First-principles data

Al2AsSb (P3m1) by DFT-r2SCAN -> direction-averaged hole mass mh (harmonic mean) 0.262 m₀